Calculated properties

B3LYP-D4/C-PCM with 12 explicit outer waters predicts that the dication [Zr(H₂PO₄)₂(H₂O)₆]²⁺ in water (square antiprismatic, singlet, ligand bound by 2 phosphoryl O, protonated at phosphoryl O ×4; ligand, in any protonation state: phosphate) has a mean zirconium–phosphoryl oxygen bond length of 2.061 Å, an average zirconium–water bond length of 2.283 Å, a number of H-bonds donated to outer-shell waters of 12 and a hydrogen-bond number NHB (donor: outer waters, acceptor: solute) of 3.